compound; space group; functional; magnetization M [μB/atom]
C₂₂H₂₆Br₂CuN₂O₄; #2; r2SCAN+rVV10; 0.02
RbK2CrCl6; P21/c; r2SCAN+U+rVV10; 0.30
Cr₂O₂ClF; #25; r2SCAN+U+rVV10; 1.00
RbCuRhCl6; C2; r2SCAN+U+rVV10; 0.11
Cs₂NiU₃O₁₂; #166; r2SCAN+U; 0.00
ScHf₃Cu₂; #99; r2SCAN meta-GGA; 0.05
LaCrRuP₂; #119; r2SCAN meta-GGA; 0.00
Zr₆MnSn₂; #189; r2SCAN meta-GGA; 0.30